TaW3 (space group #71), (100) in-plane biaxial strain of -3% | r2SCAN | average volume per atom 15.8 Å^3/atom
PbSn2ZnTe4 (space group #99), under 2 GPa pressure | r2SCAN | change in cell volume -4.765 %
Ba2MnWO6 (space group #12), keeping the Sr2MnWO6 lattice | r2SCAN | bulk elastic modulus 190 GPa
In6AlGaP8 (space group #38) | PBEsol | formation energy per atom -0.27 eV per atom
Ta3Rh3Cu4 (space group #156) | MACE-MPA-0 (machine-learned potential) | formation energy per atom 0.12 eV per atom
Ba3SSe2 (space group #164) | LDA | bulk elastic modulus 46 GPa
SnPb14Si (space group R3m) | PET-MAD-S 1.6 (machine-learned potential) | formation energy per atom 0.22 eV per atom
C6H22Br4N2Sn (space group #2) | mBEEF (remark: doubtful: it includes the strain energy of another functional's geometry) | formation energy per atom -0.34 eV per atom
VPd3 (space group Pm-3m), +4.5% uniaxial strain along [001] | LDA | computed bandgap energy 0.00 eV
Y6FeSb2 (space group #189) | MACE-MPA-0 (machine-learned potential) | formation energy per atom -0.57 eV per atom
TiSiGe (space group Fdd2), +3% uniaxial strain along [100] | r2SCAN | d_max from Si to its first coordination shell 2.904 Å | mean lateral strain ε_lat -0.367 %
HoBi2O4Cl (space group #123) | HSE06 | magnetic moment per atom 0.50 μB per atom
Sr2MnGe2OS6 (space group P-421m), spins ferromagnetic | r2SCAN | largest local magnetic moment (spin contribution) 4.338 Bohr magnetons
CaCoNiGe2 (space group #131) | HSE06 | computed bandgap energy 0.00 eV
Tl2AlF6 (space group #12) | PBEsol | ρ 6.730 g/cc | average nearest-neighbour interatomic distance 1.945 Å | cell parameter a 7.037 Å | cell length b 7.409 Å | c 5.712 Å | conventional unit-cell parameter β 114.4 degrees
Bi3SbV4O16 (space group #3), (100) in-plane biaxial strain of +1.6% | vdW-DF-C09 | effective mass of electrons 1.43 m_0